{"compound": "tetragonal ordered Sn0.3Si0.7", "space_group": "I-4m2, no. 119", "system": "-1.5% [001] uniaxial strain", "method": "GGA-PBEsol", "average volume per atom [Å³/atom]": 23.6}